At the HSE level, Mg3SiSe4I2 [Pnma] shows a calculated band gap of 3.20 eV.
According to r²SCANh, cubic CsAlTiO4 [#216] has a calculated band gap of 5.90 eV.
According to GGA-PBE, cubic LiSr(O2)3 [#200] has a calculated band gap of 0.00 eV.
At the DD-r²SCANH with spin-orbit coupling level, orthorhombic CaCdHf2O6 [#31] shows a calculated band gap of 5.88 eV.
At the r²SCANh level, rhombohedral Lu2CdSnO6 [#146] shows a calculated band gap of 4.18 eV.
According to HSE, MgHfF6 [Fm-3m] has a calculated band gap of 9.75 eV.
According to HSEsol, hexagonal KCaAs [#187] has a calculated band gap of 0.65 eV.
According to r²SCAN+rVV10, hexagonal Ba2CrSbO6 [#187] has a calculated band gap of 2.51 eV.